{"compound": "amorphous InGaZnO4 of low density (4.75 g/cm³)", "system": "O atom (bonded to 2 Ga and 1 Zn; 2.74 Å from the defect) at interstitial H (charge -1; as a hydroxyl; nearest metals Ga at 2.3 Å, In at 2.6 Å, Zn at 3.0 Å, Ga at 3.1 Å and In at 3.1 Å)", "method": "HSE06 on r2SCAN geometries", "remark": "such values missed their lab check; a learned potential made the glass; metals trap two of the electrons, and in HSE06 such forms are almost never as stable as charge +1", "quadrupole coupling C_Q of ¹⁷O [MHz]": 5.41}
{"compound": "amorphous In-Ga-Zn-O (In:Ga:Zn = 2:1:1)", "system": "O atom (bonded to 2 In, 1 Ga and 1 Zn at 1.83 to 2.31 Å), non-defective cell, melt-quench realization 3", "method": "r2SCAN meta-GGA", "remark": "such values missed their lab check; a learned potential made the glass", "quadrupole coupling C_Q of ¹⁷O [MHz]": 3.05, "field-gradient asymmetry η": 0.89}
{"compound": "amorphous In-Ga mixed oxide with a molar In-to-Ga ratio of 2:1", "system": "O atom (bonded to 3 In and 1 Ga; 2.58 Å from the defect) at an O vacancy holding two H (charge 0; as two H on metals; the missing O was bonded to 3 In and 1 Ga; nearest metals Ga at 1.9 Å, In at 2.2 Å, In at 2.3 Å, In at 2.5 Å and In at 3.4 Å)", "method": "HSE06 on r2SCAN geometries", "remark": "such values missed their lab check; a learned potential made the glass", "quadrupole coupling C_Q of ¹⁷O [MHz]": -3.08}
{"compound": "amorphous In-Ga-Zn-O (In:Ga:Zn = 1:3:6)", "system": "O atom (bonded to 2 Ga and 2 Zn; to 1 Ga and 2 Zn without the defect; 3.56 Å from the defect) at interstitial H (charge +1; as a hydroxyl; nearest metals Zn at 2.4 Å, Zn at 2.5 Å, Zn at 2.6 Å, Zn at 2.8 Å and Zn at 2.9 Å)", "method": "r2SCAN meta-GGA", "remark": "such values missed their lab check; a learned potential made the glass; includes a lasting rearrangement of the glass", "quadrupole coupling C_Q of ¹⁷O [MHz]": -3.12, "field-gradient asymmetry η": 0.32}
{"compound": "amorphous In-Ga-Zn-O (In:Ga:Zn = 1:1:2)", "system": "O atom (bonded to 1 In and 2 Zn; 3.54 Å from the defect) at interstitial H (charge +1; as a hydroxyl; nearest metals Zn at 2.5 Å, Zn at 2.6 Å, In at 2.8 Å, Zn at 2.8 Å and Zn at 2.9 Å)", "method": "LAK on r2SCAN geometries", "remark": "such values missed their lab check; a learned potential made the glass", "quadrupole coupling C_Q of ¹⁷O [MHz]": 4.51}